Simulation summary

With PBEsol, we obtain for the (010) surface of orthorhombic RbKPt2O4 [Amm2] (4.7-Å-thick slab) a N(E) within ~0.2 eV of EF of 0.513 states/eV per atom.
With PBEsol, we obtain for silver incorporated on the tungsten sublattice in orthorhombic Ba2WO5 [Pnma] (1/4 substitution) a total spin moment per cell of 1 μ_B and a max. atomic spin moment ms of 0.228 μ_B.
Calculations on the (110) surface of tetragonal La5YAg4 [P4/mmm] (10.6-Å-thick slab) with SevenNet-0 (machine-learned potential) yield a surface formation energy of 0.49 J m⁻².
Calculations on mercury incorporated on the aluminum sublattice (site 1 of 2) in monoclinic strontium dialuminate (SrAl4O7) [C2/c] (1/16 substitution) with TASK yield a total spin moment per cell of 1.002 μ_B and a max. atomic spin moment ms of 0.222 μ_B.
Calculations on the (10-10) surface of hexagonal La3RhAg2In3 [P-62m] (19.5-Å-thick slab) with PET-OMAD-S (machine-learned potential) yield a surface formation energy of 0.80 J m⁻².
With HSE06, we obtain for the (010) surface of orthorhombic Bi2S2Se [Immm] (13.8-Å-thick slab) a surface formation energy of 0.19 J m⁻².
Calculations on barium incorporated on the lanthanum sublattice (next to 4 Ga and 10 La) in triclinic La8FeGa2 [P-1] (1/24 substitution) with r2SCAN+rVV10+SOC (remark: doubtful: it includes the strain energy of another functional's geometry) yield an energy of substitution of 0.41 eV.
Calculations on cubic KRbCd2F6 [Fm-3m] with HSE06@PBE yield a calculated VBM–CBM gap of 5.03 eV.
Calculations on the (11-20) surface of hexagonal ScAl2 [P6/mmm] (11.1-Å-thick slab) with WC yield a WF of 4.28 eV.
Calculations on neutral interstitial hydrogen in monoclinic TiHf5C5N [P2/m] (24-atom host supercell, chemical potentials taken from the elemental phases) with r2SCAN+SOC (remark: doubtful: it includes the strain energy of another functional's geometry) yield a ΔEf of 1.16 eV.
Calculations on magnesium incorporated on the aluminum sublattice in tetragonal Pt3Al [P4/mbm] (1/8 substitution) with r2SCAN+SOC (remark: doubtful: it includes the strain energy of another functional's geometry) yield an energy of substitution of 0.60 eV.
Calculations on orthorhombic TaMoB [Cmcm] with r²SCAN yield a N(E) within ~0.2 eV of EF of 0.326 states/eV per atom.
Calculations on antimony incorporated on the hafnium sublattice in tetragonal Hf2Ge [I4/mcm] (1/16 substitution) with r2SCAN+SOC yield a N(E) within ~0.4 eV of EF of 0.390 states/eV per atom.
With PBEsol, we obtain for a neutral zirconium-on-platinum antisite (next to 4 Pt, 7 Zn and 1 Zr) in monoclinic ZrPt6Zn5 [C2/m] (36 atoms per supercell) a N(E) within ~0.4 eV of EF of 0.317 states/eV per atom.
With rev-vdW-DF2, we obtain for AlIn4GaSe6 [Cm] an effective mass of electrons of 0.09 m_0.
Calculations on monoclinic BaIrPtS4O2 [C2] with SevenNet-0 (machine-learned potential) (remark: doubtful: the cell and its end members may not have kept one structure) yield a ΔH_mix relative to BaIrPtO6 (P312) and BaIrPtS6 (P312) of 79.75 meV per atom.
With PBEsol, we obtain for orthorhombic Pd3Au2Al [Cmmm] a cell volume per atom of 15.2 Å³ per atom.
With MACE-MPA-0 (machine-learned potential), we obtain for Ag substituting for Sn in SnTiO3 [Pm] (1 in 6) an energy of substitution of 1.52 eV.
Calculations on tellurium incorporated on the iodine sublattice in orthorhombic ZrIBr2 [Ama2] (1/8 substitution) with HSE06+D3(BJ) (remark: doubtful: the cells may differ in a second way, such as a distortion that only some of them made, so their differences needn't come from the stated change) yield an energy of substitution of 0.68 eV.
With PBEsol+DMFT, we obtain for triclinic NiCu6 [P-1] a largest lasting magnetic moment of any d shell in the paramagnetic regime of 0.155 μ_B, a largest instantaneous d-shell magnetic moment of 0.969 μ_B and a quasi-particle mass in units of the bare band mass of 1.295.
With PBEsol, we obtain for PtAuGa2 [P-3m1] a N(E) within ~0.4 eV of EF of 0.368 states/eV per atom, a VRH shear modulus G of 22.69 GPa, an isotropic Young's modulus in the Voigt–Reuss–Hill (VRH) scheme of 64.22 GPa, a C11 of 130.6 GPa, a C12 of 123.0 GPa and a C13 of 91.38 GPa.
Calculations on trigonal Ta2Ti2Cu3 [P3m1] with LDA yield a formation energy of -0.04 eV atom⁻¹.
Calculations on tetragonal Rh2ZnPdBi8 [I4/mmm] with PET-OMat-S (machine-learned potential) yield a VRH shear modulus G of 18.75 GPa, an isotropic Young's modulus in the Voigt–Reuss–Hill (VRH) scheme of 51.26 GPa, a largest normal-mode wavenumber at the simulation cell's Brillouin-zone center of 124.7 cm⁻¹, a ΔH_mix relative to RhPdBi4 (P4/mmm) and RhZnBi4 (P4/mmm) of -5.369 meV per atom, a Poisson's ratio from the Hill-averaged bulk and shear moduli of 0.366 and a polycrystalline longitudinal sound velocity of 2.897 km s⁻¹.
With r²SCAN, we obtain for the (010) surface of orthorhombic ScNbP [Pnma] (10.6-Å-thick slab) (remark: doubtful: it includes the strain energy of another functional's geometry) a surface formation energy of 2.14 J m⁻².
Calculations on Ca substituting for Sr in SrMgInAl2 [Imm2] (1 in 9) with r²SCAN yield an energy of substitution of 0.26 eV.
With PBEsol, we obtain for tetragonal Nb5Mo4Co [P4/mmm] a C33 of 394.6 GPa, a C44 of 53.90 GPa, a Poisson's ratio from the Hill-averaged bulk and shear moduli of 0.347, a polycrystalline longitudinal sound velocity of 5.907 km s⁻¹, a shear sound speed (polycrystalline) of 2.860 km s⁻¹ and a Debye temperature from elastic constants of 381.0 K.
Calculations on arsenic incorporated on the germanium sublattice in rhombohedral PtNi3GeSi3 [R3] (1/4 substitution) with SG4 (remark: doubtful: it includes the strain energy of another functional's geometry) yield an energy of substitution of 0.55 eV.
Calculations on Ga2Mg3Bi3 [Fmmm] with HSE06 yield a calculated VBM–CBM gap of 0.00 eV.
Calculations on a (101) film of Sc5Cu4Al (about 13 Å thick ({510} on the underlying cubic axes), with Au for the outermost Cu) with HSE06 (remark: doubtful) yield a WF of 3.70 eV.
Calculations on trigonal Au3CuIn2Sn6 [P-3m1] with r2SCAN+D3(BJ) yield a cell volume per atom of 23.8 Å³ per atom.
Calculations on Cu4ZnCdAl2Te8 [Amm2] with HSE06 (remark: doubtful: it includes the strain energy of another functional's geometry) yield a ΔH_mix relative to Cu2ZnAlTe4 (I-42m) and Cu2CdAlTe4 (I-42m) of 1.950 meV per atom.
Calculations on monoclinic SrPdPO5 [C2/c] with PBEsol yield a N(E) within ~0.4 eV of EF of 0.468 states/eV per atom.